Simulation summary

Ba2Mg4AuGe3 [P-4m2]
functional: DFT-r2SCAN
reflectivity for light of wavelength 450 nm: 47 %
reflectivity for light of wavelength 550 nm: 36 %
reflectivity for light of wavelength 633 nm: 39 %
reflectivity for light of wavelength 650 nm: 39 %

Ca2Cu3Ga4Al [P-4m2, #115]
functional: DFT-r2SCAN
reflectivity for light of wavelength 450 nm: 47 %
reflectivity for light of wavelength 550 nm: 63 %
reflectivity for light of wavelength 633 nm: 61 %
reflectivity for light of wavelength 650 nm: 63 %

Sr4P3 [I-43d, #220]
functional: r2SCAN+rVV10
reflectivity for light of wavelength 450 nm: 32 %
reflectivity for light of wavelength 550 nm: 19 %
reflectivity for light of wavelength 633 nm: 15 %
reflectivity for light of wavelength 650 nm: 14 %

Pd8Sb2Se [C2/m, #12]
functional: DFT-r2SCAN
reflectivity for light of wavelength 450 nm: 46 %
reflectivity for light of wavelength 550 nm: 49 %
reflectivity for light of wavelength 633 nm: 52 %
reflectivity for light of wavelength 650 nm: 53 %

Ti2Ta2In [I4/mmm, #139]
functional: DFT-r2SCAN
reflectivity for light of wavelength 450 nm: 45 %
reflectivity for light of wavelength 550 nm: 51 %
reflectivity for light of wavelength 633 nm: 60 %
reflectivity for light of wavelength 650 nm: 60 %

La2GeBi [Cmcm, #63]
functional: r2SCAN+rVV10
reflectivity for light of wavelength 450 nm: 42 %
reflectivity for light of wavelength 550 nm: 41 %
reflectivity for light of wavelength 633 nm: 42 %
reflectivity for light of wavelength 650 nm: 43 %

Hf3C2N [Immm, #71]
functional: DFT-r2SCAN
reflectivity for light of wavelength 450 nm: 28 %
reflectivity for light of wavelength 550 nm: 25 %
reflectivity for light of wavelength 633 nm: 26 %
reflectivity for light of wavelength 650 nm: 28 %

Ir2CuGa2 [P4/mbm, #127]
functional: DFT-r2SCAN
reflectivity for light of wavelength 450 nm: 46 %
reflectivity for light of wavelength 550 nm: 59 %
reflectivity for light of wavelength 633 nm: 57 %
reflectivity for light of wavelength 650 nm: 57 %

ErNi3Al9 [R32, #155]
functional: DFT-r2SCAN
reflectivity for light of wavelength 450 nm: 56 %
reflectivity for light of wavelength 550 nm: 51 %
reflectivity for light of wavelength 633 nm: 50 %
reflectivity for light of wavelength 650 nm: 50 %

Zr3Zn4Se [I4/mcm, #140]
functional: DFT-r2SCAN
reflectivity for light of wavelength 450 nm: 51 %
reflectivity for light of wavelength 550 nm: 55 %
reflectivity for light of wavelength 633 nm: 56 %
reflectivity for light of wavelength 650 nm: 56 %

SrRh2Zn5 [Immm]
functional: DFT-r2SCAN
reflectivity for light of wavelength 450 nm: 54 %
reflectivity for light of wavelength 550 nm: 62 %
reflectivity for light of wavelength 633 nm: 68 %
reflectivity for light of wavelength 650 nm: 68 %

Sr2Ge2Bi [Cmmm]
functional: r2SCAN+rVV10
reflectivity for light of wavelength 450 nm: 45 %
reflectivity for light of wavelength 550 nm: 39 %
reflectivity for light of wavelength 633 nm: 36 %
reflectivity for light of wavelength 650 nm: 35 %